DFT-r2SCAN run on Ti3AlB4N2 in P63/mmc finished: mass density = 4.62 g/cm³, E_hull (compound itself excluded from the hull) = 108 meV atom⁻¹, cohesive energy Ec = 6.47 eV per atom, density of states at the Fermi energy = 0.17 per eV per atom
DFT-r2SCAN run on SrMnSiO5 in P-1 finished: mass density = 4.59 g/cm³, cohesive energy Ec = 5.73 eV per atom
DFT-r2SCAN run on SnAs2O7 in C2 finished: mass density = 4.73 g/cm³, E_hull (compound itself excluded from the hull) = 22 meV atom⁻¹, cohesive energy Ec = 4.32 eV per atom
DFT-r2SCAN run on cadmium stannate in P4122 finished: mass density = 6.92 g/cm³, E_hull (compound itself excluded from the hull) = -11 meV atom⁻¹, cohesive energy Ec = 3.91 eV per atom